First-principles data

- Ir₄NbV₃ [No. 139]: PBEsol density of states N(E) averaged over approximately E_F ± 0.2 eV 1.046 states/eV per atom, G_VRH 127.9 GPa, aggregate Young's modulus Y (VRH) 335.1 GPa, elastic constant C11 513.5 GPa, elastic constant C12 124.9 GPa, elastic constant C13 231.8 GPa
- Fe2Al3Ga [C2], +0.5% biaxial strain in the (001) plane: PBEsol+SOC computed energy gap 0.20 eV
- SbGa₃P₄ [No. 156]: LDA volume per atom 21.9 Å3/atom
- TiPd₇ [No. 139], (100) biaxial strain, ε_∥ = +2.4%, ε_⊥ = 0: HSE06 computed energy gap 0.00 eV
- LaPd₂In [No. 166]: r²SCAN density 8.673 g cm⁻³, mean NN distance 2.829 angstrom, cell length a 4.667 angstrom, unit cell dimension c 14.21 angstrom, ⟨d_NN⟩ (In site, 6-fold coordination) 2.769 angstrom
- Li2SrSiO4 [I-42m]: HSE06 computed energy gap 6.95 eV
- ScRh₂CuB [No. 123]: r²SCAN volume per atom 13.4 Å3/atom
- PtSiO3 [C2/m]: rSCAN (remark: doubtful: it includes the strain energy of another functional's geometry) formation energy per atom -1.75 eV/atom
- Cu₂ZnHfS₄ [No. 121], +1.6% biaxial strain parallel to (001): r²SCAN (remark: without LO-TO splitting) highest optical phonon frequency at Γ 368 cm⁻¹
- Hf₂MoRu [No. 123]: LAK (remark: doubtful: it includes the strain energy of another functional's geometry) formation energy per atom -0.39 eV/atom
- In₄N₂PAs [No. 8]: HSE06 formation energy per atom 0.11 eV/atom
- TaNb₂Mo₃ [No. 38]: PET-MAD-S 1.6 (machine-learned potential) volume per atom 16.8 Å3/atom